Computed values

LAK on r²SCAN geometries gives an O atom (neighbours Ga at 1.87 Å (which has 3 O), Zn at 2.04 Å (4 O), In at 2.18 Å (5 O), In at 2.29 Å (6 O); 3.25 Å from the defect) at an O vacancy (charge 0; the missing O was bonded to 1 In and 2 Ga; nearest metals Ga at 1.7 Å, In at 2.0 Å, Ga at 2.1 Å, Ga at 3.0 Å and Zn at 3.3 Å) in amorphous InGaZnO₄ quenched at 270 K/ps (remark: such values missed their lab check; a learned potential made the glass; the sign means little, as η is near 1) an oxygen-17 quadrupolar coupling C_Q of -2.54 MHz and a η (EFG) of 0.88.